Simulation summary

Y$_2$Co$_3$Al [R$\bar{3}$m, No. 166] by r2SCAN + SOC => Y orbital moment for magnetization along the c axis -0.005 μB, m$_L$(Y) with spins along the a direction -0.015 μB
VNi$_2$Ru [P4/mmm, No. 123] by r2SCAN + SOC => Ru orbital moment for magnetization along the c axis 0.018 μB, m$_L$(Ru) with spins along the a direction 0.013 μB
MnNi$_5$Al$_4$ [P4/mmm, No. 123] by r2SCAN + SOC => Mn orbital moment for magnetization along the c axis 0.015 μB, m$_L$(Mn) with spins along the a direction 0.012 μB
Hf$_2$FeAu [P4/mmm, No. 123] by r2SCAN + SOC => Hf orbital moment for magnetization along the c axis -0.032 μB, m$_L$(Hf) with spins along the a direction -0.033 μB
CoNiIr$_2$ [C2/m, No. 12] by r2SCAN + SOC => Co orbital moment for magnetization along [1 0 0.37] 0.113 μB, Ni orbital moment for magnetization along [1 0 0.37] 0.059 μB, Ir orbital moment for magnetization along [1 0 0.37] 0.008 μB, orbital moment μ$_L$ of Co for b-axis magnetisation 0.095 μB, orbital moment μ$_L$ of Ni for b-axis magnetisation 0.016 μB, orbital moment μ$_L$ of Ir for b-axis magnetisation 0.075 μB
CoRu3 [Pmmn] by r2SCAN + SOC => Co orbital moment for magnetization along [1 0.31 0] 0.070 μB, m$_{orb}$(Co) for M ∥ [1 $\bar{2}$ 0] 0.065 μB
Mg$_4$MnNb$_3$N$_8$ [R$\bar{3}$m, No. 166] by r2SCAN + SOC => Mn orbital moment for magnetization along the c axis -0.003 μB, m$_L$(Mn) with spins along the a direction -0.008 μB
MnAgAuGa [P$\bar{4}$m2, No. 115] by r2SCAN + SOC => Mn orbital moment for magnetization along the c axis 0.006 μB, m$_L$(Mn) with spins along the a direction 0.005 μB
BiMgRuO$_6$ [P$\bar{3}$1c, No. 163] by r2SCAN + SOC => Ru orbital moment for magnetization along [0.14 0 1] -0.016 μB, O orbital moment for magnetization along [0.14 0 1] 0.002 μB, m$_{orb}$(Ru) for M ∥ [120] -0.011 μB, m$_{orb}$(O) for M ∥ [120] 0.002 μB
MnIr6Ga5 [Cmmm] by r2SCAN + SOC => orbital moment μ$_L$ of Mn for b-axis magnetisation 0.043 μB, m$_L$(Mn) with spins along the a direction 0.045 μB
La2MnRh3Sb4 [P-4m2] by r2SCAN + SOC => Mn orbital moment for magnetization along the c axis 0.019 μB, m$_L$(Mn) with spins along the a direction 0.024 μB
Fe$_2$O(CO$_3$)$_2$ [C2/c, No. 15] by r2SCAN + SOC => orbital moment μ$_L$ of Fe for b-axis magnetisation 0.017 μB, Fe orbital moment for magnetization along [1 0 −0.02] 0.017 μB
VNi$_3$Pt$_3$ [P6$_3$/m, No. 176] by r2SCAN + SOC => V orbital moment for magnetization along the c axis 0.000 μB, Ni orbital moment for magnetization along the c axis 0.026 μB, Pt orbital moment for magnetization along the c axis 0.030 μB, m$_L$(V) with spins along the a direction -0.025 μB, m$_L$(Ni) with spins along the a direction 0.036 μB, m$_L$(Pt) with spins along the a direction 0.035 μB
ScMgNi$_{10}$ [Pmmm, No. 47] by r2SCAN + SOC => m$_L$(Sc) with spins along the a direction -0.006 μB
MnCu$_4$Zn$_3$ [R$\bar{3}$m, No. 166] by r2SCAN + SOC => Mn orbital moment for magnetization along the c axis 0.010 μB, m$_L$(Mn) with spins along the a direction 0.011 μB
YMg$_2$Co$_9$ [R$\bar{3}$m, No. 166] by r2SCAN + SOC => Y orbital moment for magnetization along [−0.04 0.04 1] -0.032 μB, m$_{orb}$(Y) for M ∥ [110] -0.018 μB
O3-NaCrO$_2$ by r2SCAN + SOC => Cr orbital moment for magnetization along [0.15 0.31 1] -0.024 μB
calcium manganese tungsten oxide Ca2MnWO6 [R3] by r2SCAN + SOC => Mn orbital moment for magnetization along [−0.36 1 0.02] 0.004 μB, Mn orbital moment for magnetization along [1 0.74 −0.16] 0.005 μB
HfCrC [P$\bar{6}$2m, No. 189] by r2SCAN + SOC => Hf orbital moment for magnetization along the c axis -0.020 μB, Cr orbital moment for magnetization along the c axis -0.015 μB, m$_L$(Hf) with spins along the a direction -0.017 μB, m$_L$(Cr) with spins along the a direction -0.017 μB
MnAu$_8$ [I4/mmm, No. 139] by r2SCAN + SOC => Mn orbital moment for magnetization along the c axis 0.003 μB, m$_{orb}$(Mn) for M ∥ [1 $\bar{1}$ 0] 0.005 μB
Ti3Mn2Al3 [Immm] by r2SCAN + SOC => orbital moment μ$_L$ of Mn for b-axis magnetisation 0.009 μB, m$_L$(Mn) with spins along the a direction 0.010 μB
V4Fe [C2/m] by r2SCAN + SOC => m$_{orb}$(Fe) for M ∥ [201] 0.040 μB, orbital moment μ$_L$ of Fe for b-axis magnetisation 0.039 μB
Mg$_2$MnPd$_4$Sb [R$\bar{3}$m, No. 166] by r2SCAN + SOC => Mn orbital moment for magnetization along the c axis 0.011 μB, m$_L$(Mn) with spins along the a direction 0.013 μB
CuCrZrS$_4$ [Cm, No. 8] by r2SCAN + SOC => orbital moment μ$_L$ of Cr for b-axis magnetisation -0.017 μB, Cr orbital moment for magnetization along [−0.05 0 1] -0.019 μB
Rb$_2$CrH$_5$ [P4/mmm, No. 123] by r2SCAN + SOC => Cr orbital moment for magnetization along the c axis -0.014 μB, m$_L$(Cr) with spins along the a direction -0.019 μB
VNi$_4$Pt$_3$ [I4/mmm, No. 139] by r2SCAN + SOC => V orbital moment for magnetization along the c axis -0.013 μB, Ni orbital moment for magnetization along the c axis 0.014 μB, m$_{orb}$(V) for M ∥ [110] -0.008 μB, m$_{orb}$(Ni) for M ∥ [110] 0.003 μB
AuAlCr4S8 [F-43m] by r2SCAN + SOC => Cr orbital moment for magnetization along the c axis -0.019 μB, m$_L$(Cr) with spins along the a direction -0.018 μB
Co$_5$Pt [P4/mmm, No. 123] by r2SCAN + SOC => Pt orbital moment for magnetization along the c axis 0.067 μB, m$_L$(Pt) with spins along the a direction 0.096 μB
Ni2PdPt8 [C2/m] by r2SCAN + SOC => orbital moment μ$_L$ of Ni for b-axis magnetisation 0.002 μB, orbital moment μ$_L$ of Pd for b-axis magnetisation -0.019 μB, Ni orbital moment for magnetization along [0.21 0 1] 0.016 μB, Pd orbital moment for magnetization along [0.21 0 1] -0.003 μB
V$_4$MnFe [C2/m, No. 12] by r2SCAN + SOC => Mn orbital moment for magnetization along [−0.03 0 1] 0.007 μB, Fe orbital moment for magnetization along [−0.03 0 1] 0.037 μB, Mn orbital moment for magnetization along [1 0 0.56] 0.009 μB, Fe orbital moment for magnetization along [1 0 0.56] 0.037 μB
Y$_2$Co$_2$Zn$_3$ [C2/m, No. 12] by r2SCAN + SOC => Y orbital moment for magnetization along [1 0 −0.89] -0.008 μB, Co orbital moment for magnetization along [1 0 −0.89] 0.073 μB, orbital moment μ$_L$ of Y for b-axis magnetisation -0.006 μB
ordered MnFeNiGa$_{0.5}$Al$_{0.5}$ [P$\bar{4}$m2, No. 115] by r2SCAN + SOC => orbital moment μ$_L$ of Fe for b-axis magnetisation 0.035 μB, m$_L$(Fe) with spins along the a direction 0.035 μB